First-principles data

When a Pd substitutional on Sb in rhombohedral Sb2Se2Te in R-3m (site fraction 1/14) is calculated with DD-RSH-CAM, the max. atomic spin moment ms is 0.787 μ_B.
We ran PBEsol on Gd substituting for Ta in double perovskite Sr2AlTaO6 in Fm-3m (1 in 4) and found that its net spin magnetisation per cell is 5 μ_B and its max. atomic spin moment ms is 6.484 μ_B.
We ran LDA on a neutral Sn-on-Se antisite defect (3-fold site) in cubic Cr4SnSe8 in F-43m (simulation box of 26 atoms) and found that its D(E) averaged from about 0.4 eV below to about 0.4 eV above EF is 0.464 states/eV per atom, its spin polarization near the Fermi level is 12.70 %, its net spin magnetisation per cell is 21.62 μ_B and its max. atomic spin moment ms is 2.850 μ_B.
When hexagonal Zr5Pb3O in P63/mcm is calculated with r²SCAN, the lattice constant a is 8.554 angstrom and the lattice constant c is 5.828 angstrom.